Computed values

Within SevenNet-0 (machine-learned potential), tetragonal Cs2CaI4 (100) (I4/mmm) (6.0 Å thick) is found to have a surface energy of 0.04 J/m2.
Within r2SCAN+SOC, the (110) surface of TaIr (P4/mmm) (4.0 Å film) is found to have a surface energy of 3.01 J/m2.
Within r²SCAN, the (11-20) surface of CsInBiH (P3m1) (9.5 Å film) is found to have a surface energy of 0.33 J/m2.
tetragonal AgCu2Zn3 (110) (P4/mmm) (6.0 Å thick) was studied in r²SCAN, where its surface energy equals 1.28 J/m2.
Within BLYP, monoclinic Pd3PtGe2 (001) (C2/c) (3.8 Å thick) (remark: doubtful: it includes the strain energy of another functional's geometry) is found to have a surface energy of 0.71 J/m2.
chalcopyrite zinc germanium nitride (110) (4.8 Å thick) was studied in r²SCAN, where its surface energy equals 1.97 J/m2.
Within PET-MAD-S 1.6 (machine-learned potential), tetragonal TaWMoSi6 (110) (I4mm) (4.5 Å thick) is found to have a surface energy of 2.20 J/m2.
Within r2SCAN+rVV10, trigonal CaSn2Te3 (10-10) (P-3m1) (7.7 Å thick) is found to have a surface energy of 0.54 J/m2.
hexagonal SrAuAg (11-20) (P-6m2) (7.1 Å thick) was studied in HSE06 (remark: doubtful: it includes the strain energy of another functional's geometry), where its surface energy equals 0.70 J/m2.
rhombohedral RbWCl6 (11-20) (R-3m) (4.7 Å thick) was studied in PBEsol, where its surface energy equals 0.04 J/m2.
Within HSE06, tetragonal RhPt3 (100) (I4/mmm) (5.8 Å thick) (remark: doubtful: it includes the strain energy of another functional's geometry) is found to have a surface energy of 2.12 J/m2.
tetragonal Ir2AuSi2 (101) (I4/mmm) (3.5 Å thick) was studied in r²SCAN, where its surface energy equals 1.79 J/m2.